Calculated properties

rev-vdW-DF2 predicts that the (100) surface of Ag2In3 [C2/m] (9.0 Å film) (remark: doubtful: it includes the strain energy of another functional's geometry) has a surface energy γ of 0.5 J m⁻².